Computed values

Mo$_{3}$CoK$_{4}$O$_{12}$ (P-1); r²SCAN+U; density 3.29 g/cc; E$_{hull}$ (compound itself excluded from the hull) -1 meV/atom